[r²SCAN] MnCoAl2 (P4/mmm): lightness (L*) = 76, a* (CIELAB colour) = -1, b* (CIELAB color) = 3, C* (CIELAB color) = 3
[r²SCAN] Ga3 La2 Ru2 (No. 2): real part of the dielectric function at 633 nm = 0.83, absorptive part ε2 of the complex permittivity for 633 nm light = 22
[r2SCAN+rVV10 shifted to the HSE06 gap] Cl8 Cu2 Sn1 Tl1 (No. 2): index of refraction at 589 nm along a principal axis tilted 20° from b = 1.76, n(589 nm) at 32° from c = 1.83, refractive index at 589 nm for light polarized at 11° to a = 1.99
[r2SCAN+rVV10] Ag2 Hf1 Na2 Te4 (No. 12): mean atoms-in-molecules (AIM) charge on Na = 0.86 e, mean atoms-in-molecules (AIM) charge on Ag = 0.05 e, mean atoms-in-molecules (AIM) charge on Hf = 1.88 e, mean atoms-in-molecules (AIM) charge on Te = -0.93 e
[r²SCAN] Al1 Nb1 Pd1 Pt1 (No. 99) (remark: metallic, and in good metals electrons carry most of the heat): K/G = 2.51, compressional wave velocity = 5.24 km s⁻¹, sound velocity vT (shear mode) = 2.67 km s⁻¹, average sound velocity = 3.00 km s⁻¹, ΘD = 361 K, minimal lattice thermal conductivity (k_min) = 0.96 W m-1 K-1
[r²SCAN] In1 Ni1 Sm1 (No. 189): second-order elastic constant C11 = 122 GPa, second-order elastic constant C12 = 67.7 GPa, second-order elastic constant C13 = 78.6 GPa, second-order elastic constant C33 = 102 GPa, second-order elastic constant C44 = 48.6 GPa
[r²SCAN] Fe1 Ir5 (No. 10): D(EF) = 0.77 per eV per atom
[HSE] BaNiFeF7 (Cc): theoretical smallest direct band-gap energy Eg,dir = 3.61 eV
[r²SCAN] Bi1 Mg2 Rh3 (No. 164): D(EF) = 0.39 per eV per atom
[r²SCAN] Ga1 La2 Ru1 (No. 11): occupation n_5d per La atom = 2.2, band center ε_5d − EF of occupied La states = -1.74 eV, occupation n_4f per La atom = 0.2, band center ε_4f − EF of occupied La states = -1.41 eV, occupation n_4d per Ru atom = 7.4, band center ε_4d − EF of occupied Ru states = -1.87 eV
[r2SCAN+rVV10] Ca1 Sb2 Zr1 (No. 160): mean atoms-in-molecules (AIM) charge on Ca = 1.39 e, mean atoms-in-molecules (AIM) charge on Zr = 1.58 e, mean atoms-in-molecules (AIM) charge on Sb = -1.49 e
[r²SCAN] TaRuAs (Pnma): occupation n_5d per Ta atom = 4.1, band center ε_5d − EF of occupied Ta states = -3.14 eV, occupation n_4d per Ru atom = 7.4, band center ε_4d − EF of occupied Ru states = -3.03 eV, occupation n_4s per As atom = 1.4, band center ε_4s − EF of occupied As states = -13.27 eV
[r²SCAN] Ag1 Ga9 Mg2 (No. 123): volume = 18 A^3/atom
[r²SCAN] Ca4 Mg1 Ru1 (No. 15): nearest-neighbour bond length d(Ca–Ru) = 2.91 Å, nearest-neighbour bond length d(Ca–Mg) = 3.42 Å
[r²SCAN] Ca2 Na2 O6 Os1 (No. 12): magnetization M = 0.0 μB/atom
[r2SCAN+rVV10] C15H11BrO2S (P-1): volume = 10 A^3/atom